DFT results

A hydrogen interstitial defect paired with gallium-site zinc (H<sub>i</sub>–Zn<sub>Ga</sub>) in cubic GaP (charge -1, spin 1/2, about Cs symmetry, nucleus: P with 4 Ga at 2.36 to 2.38 Å, 2.38 Å from the atom with the most spin, mean of 2 alike) was studied in PBEsol on HSE06 geometries (remark: this charge is never the stable one; the isotropic part lacks core polarization; in a test radical the isotropic part was over 25% off the all-electron value), where its isotropic ³¹P hyperfine coupling a equals 59.2 MHz and its axial ³¹P hyperfine coupling b (A∥ = a + 2b) equals 9.10 MHz.